Calculated properties

Crystal	Symmetry	System	Theory	Remark	Core-level Ni 2p binding-energy shift (relative to interstitial Ni at charge 0) [eV]
α-Al$_2$O$_3$	R$\bar{3}$c	Ni atom occupying an Al lattice site (Ni$_{Al}$), charge +1, atom: Ni with 6 O at 1.88 to 1.90 Å, part of the defect	PBEsol ΔSCF on r2SCAN geometries	such values missed their lab check, which had only other elements; less sure, as charge may have moved towards the hole	6.73